Calculations on the protonolysis reaction PtF6(g) + CH3CH2OH(g) → Pt(CH3CH2O)F5(g) + HF(g) with ωB97X-D3(BJ) yield a TS entropy for step 2 of 2 at 298 K and 1 bar relative to the separated reactants, triplet path of -123.8 J/(mol K) and a ΔZPE‡ (triplet path, step 2 of 2, relative to separated reactants) of -9.4 kJ/mol. Calculations on the reaction Al(CH3)Cl* → Al(CH3)* + Cl* on Al/Cu-terminated θ-CuAl2(101) with harmonic transition-state theory on rev-vdW-DF2 (remark: this method missed its lab check on barriers) yield a log₁₀ of the forward rate constant k_f (s⁻¹) at 200 °C of 9.1, a log₁₀ of the forward rate constant k_f (s⁻¹) at 300 °C of 9.6, a log₁₀ of the forward rate constant k_f (s⁻¹) at 400 °C of 9.9 and a log10 k_b (s⁻¹ per site, unit coverages) at 300 °C of 9.4.